{"formula": "GaAl5N5Sb", "sg": "P3m1", "case": "+2.25% biaxial strain in the (0001) plane, other dimensions held", "xc": "r2SCAN+rVV10", "remark": "doubtful: two programs disagree under rev-vdW-DF2", "energy relative to the unstrained cell [meV/atom]": 15.14}
{"formula": "Ga3In3AsSb5", "sg": "Pmm2", "xc": "r2SCAN", "lattice constant a [Å]": 5.630, "lattice constant b [Å]": 5.685, "lattice constant c [Å]": 9.390, "density [g/cm³]": 6.837, "mean distance to the nearest neighbour [Å]": 2.896}
{"formula": "NbHfSrNaO6", "sg": "F-43m", "case": "+3% (001) biaxial strain", "xc": "PBEsol", "volume [Å³ per atom]": 13.7}
{"formula": "C8H6N2O2S4", "sg": "P-1", "xc": "PBEsol+D3(BJ)", "calculated band gap [eV]": 1.25}